Calculated properties

monoclinic hafnium oxide in P21/c, nearest-neighbor Sn_Hf–Sn_Hf pair, charge -1, spin 1/2, about C1 symmetry, nucleus: Hf with 7 O at 2.06 to 2.24 Å, 4.0 Å from the atom with the most spin | DD-PBE0 on HSE06 geometries (remark: this charge is never the stable one; the isotropic part lacks core polarization) | A_iso(¹⁷⁷Hf): 9.29 MHz | ¹⁷⁷Hf dipolar HFC A_dip (A∥ = A_iso + 2A_dip): 0.91 MHz